First-principles data

r²SCAN run on Mg2NiPd2Sc5 (P4/mbm) finished: ΔHf = -0.5 eV atom⁻¹
r²SCAN run on RhZr2 (I4/mmm) finished: ΔHf = -0.6 eV atom⁻¹
r²SCAN run on Pd2Y4Zn (R-3m) finished: ΔHf = -0.6 eV atom⁻¹
r²SCAN run on AlMo5 (C2/m) finished: ΔHf = -0.1 eV atom⁻¹
r²SCAN+rVV10 run on As2Cs3CuNa2 (P6_3/mmc) finished: ΔHf = -0.4 eV atom⁻¹
r²SCAN run on Ga5Pt4Y2 (Fmmm) finished: ΔHf = -0.9 eV atom⁻¹
r²SCAN run on CCrFeSc2Si2 (Cm) finished: ΔHf = -0.6 eV atom⁻¹
r²SCAN run on Al5Co6Ti (Cmmm) finished: ΔHf = -0.5 eV atom⁻¹